Simulation summary

rhombohedral PbHfO₃ (space group R3m, No. 160) (at 5 GPa) was studied in DFT-HSE06 (remark: doubtful: two programs disagree under PBEsol), where its shortest Pb–neighbor distance in the first coordination shell equals 2.439 Å and its maximum distance from Pb to its first-shell neighbors equals 2.439 Å. tetragonal Ti₄Nb₇Mo (space group I4/mmm, No. 139) was studied in SevenNet-l3i5 (machine-learned potential) (remark: without LO-TO splitting), where its highest phonon wavenumber at q = 0 (without LO–TO splitting) equals 187 cm-1. Within DFT-PBEsol, monoclinic Pb₂Sn₂Se₂STe (space group Cm, No. 8) (+1% biaxial strain in the (001) plane) (remark: doubtful: differences from other cells or methods may come from unequal k-meshes, smearings or other settings; without LO-TO splitting) is found to have a highest phonon wavenumber at q = 0 (without LO–TO splitting) of 166 cm-1. tetragonal CoAl₅ (space group P4/mmm, No. 123) was studied in MACE-MPA-0 (machine-learned potential), where its softest optical mode frequency at q = 0 (negative if unstable) equals 70.46 cm-1. In experiments on unstrained CaO (NaCl type, Fm-3m), the smallest direct gap is 6.88 eV (single crystal, 2 K, direct gap at X point). Within DFT-HSE06, rock-salt CaO (space group Fm-3m) (+2% biaxial strain in the (110) plane, other dimensions held) is found to have a calculated minimum vertical band gap of 5.641 eV. Within HISS+SOC, rhombohedral Hg₄SSe₂Te (space group R3m, No. 160) (on the lattice of Cd4SSe2Te) is found to have a calculated energy gap of 0.00 eV. RbCdClBr2 (space group P21/m) (-0.75% biaxial strain in the (001) plane) was studied in DFT-PBEsol, where its energy relative to the unstrained structure equals 0.254 meV/atom and its average in-plane stress (σxx + σyy)/2 (tensile > 0) equals -0.160 GPa. Within DFT-PBEsol, half-Heusler NbIrSn is found to have a Hill shear modulus of 75.57 GPa, a Hill-averaged Young's modulus of 200.2 GPa, an elastic tensor component C11 of 283.5 GPa, an elastic tensor component C12 of 144.0 GPa and an elastic tensor component C44 of 79.69 GPa. cubic Pt₄Mg₃In₅ (space group P-43m, No. 215) was studied in HISS, where its DOS near EF (about ±0.4 eV) equals 0.377 states/eV per atom. Within r2SCAN+D3(BJ), tetragonal Cd₃SnSe₄ (space group I-42m, No. 121) (-2% uniaxial strain along [100]) is found to have an energy relative to the unstrained structure of 0.536 meV/atom and a uniaxial stress (+ tensile, − compressive) of -0.267 GPa. Within rev-vdW-DF2, orthorhombic CrSi₂ (space group Fddd, No. 70) (+3% biaxial strain in the (001) plane) is found to have a softest optical mode frequency at q = 0 (negative if unstable) of 161.4 cm-1. cubic MgZrNi₂ (space group Fm-3m, No. 225) (+2.25% shear strain between [001] and [110]) was studied in PBEsol+SOC, where its DOS near EF (about ±0.2 eV) equals 0.717 states/eV per atom and its average band velocity magnitude at EF equals 4.442 10⁵ m/s. tetragonal MgZr₄Zn (space group P4/mmm, No. 123) was studied in DFT-HSE06 (remark: without LO-TO splitting), where its highest phonon wavenumber at q = 0 (without LO–TO splitting) equals 226 cm-1. PbMg4SeTe4 (space group I4/mmm) (at 4 GPa) was studied in PBEsol0, where its calculated energy gap equals 1.48 eV. Within DFT-HSE06, cubic BeHg₃Te₄ (space group P-43m, No. 215) is found to have an E_form of -0.30 eV/atom. Within vdW-DF-cx, orthorhombic BaSrMn₂Sn₂Sb₂ (space group Amm2, No. 38) is found to have a DOS near EF (about ±0.4 eV) of 0.647 states/eV per atom, a spin polarisation near the Fermi level of -26.32 % and a maximum local spin moment of 3.863 Bohr magnetons. Within PET-OMAD-S (machine-learned potential), trigonal Mg₂SeTe (space group P3m1, No. 156) (at 4.5 GPa) (remark: without LO-TO splitting) is found to have a highest phonon wavenumber at q = 0 (without LO–TO splitting) of 325 cm-1. WRu (space group Pm-3m) was studied in PBEsol+SOC (remark: doubtful), where its magnetic moment equals 0.33 μB/atom. Within DFT-PBEsol, hexagonal TlAgS (space group P-6m2, No. 187) is found to have an elastic tensor component C44 of 14.09 GPa, a Poisson's ratio (Voigt–Reuss–Hill average) of 0.377, a polycrystalline P-wave velocity of 2.853 km/s, a vt (polycrystal) of 1.267 km/s and a Debye temperature from elastic constants of 149.3 K. monoclinic Sn₇GeAs₈Se₈ (space group P2, No. 3) (at 2 GPa) was studied in r2SCAN+D3(BJ), where its calculated energy gap equals 1.33 eV. tetragonal GaAl₂BN₄ (space group I-42m, No. 121) (-1% biaxial strain in the (001) plane) was studied in DFT-PBEsol, where its low-frequency dielectric constant equals 9.5. Within DFT-HSE06, Sc4HfTiIn6 (space group I4/mmm) (+2.25% biaxial strain in the (001) plane) (remark: doubtful) is found to have a V/N of 22.3 Å³/atom. Within DFT-r2SCAN, Sc2IrAg (space group Fm-3m) is found to have a V/N of 18.0 Å³/atom. Within r2SCAN+SOC, rhombohedral GaIn₆N₂As₅ (space group R3m, No. 160) is found to have a DOS near EF (about ±0.4 eV) of 0.083 states/eV per atom. Within mTASK, tetragonal Rb₂CsTeH (space group P4/mmm, No. 123) is found to have an effective mass of electrons of 0.47 m₀. monoclinic TlNaTeBr₄Cl₂ (space group C2, No. 5) was studied in DFT-r2SCAN (remark: doubtful), where its effective mass of electrons equals 1.00 m₀. Within SevenNet-l3i5 (machine-learned potential), MnPt4 (space group I4/m) (remark: not the ground state) is found to have an elastic tensor component C44 of 104.0 GPa, a Poisson's ratio (Voigt–Reuss–Hill average) of 0.346, a polycrystalline P-wave velocity of 4.103 km/s, a vt (polycrystal) of 1.990 km/s and a Debye temperature from elastic constants of 269.6 K. orthorhombic CaGe (space group Cmcm, No. 63) (+1.5% biaxial strain in the (001) plane) was studied in DFT-PBEsol, where its softest optical mode frequency at q = 0 (negative if unstable) equals 84.91 cm-1. Within HISS, tetragonal Hf₄TaW₃Si₄ (space group I-42m, No. 121) is found to have a DOS near EF (about ±0.4 eV) of 0.342 states/eV per atom. Within r2SCAN+D3(BJ), Sc8Si5C (space group I-4) is found to have a DOS near EF (about ±0.4 eV) of 0.410 states/eV per atom. tetragonal Mg₅S₄Te (space group I-4m2, No. 119) was studied in DFT-PBEsol, where its softest optical mode frequency at q = 0 (negative if unstable) equals 47.53 cm-1. hexagonal Ti₃Ir₂PtAl₃ (space group P-62m, No. 189) was studied in DFT-HSE06, where its DOS near EF (about ±0.2 eV) equals 0.146 states/eV per atom, its Hill shear modulus equals 99.56 GPa, its Hill-averaged Young's modulus equals 255.2 GPa, its elastic tensor component C11 equals 343.4 GPa, its elastic tensor component C12 equals 150.1 GPa and its elastic tensor component C13 equals 126.5 GPa.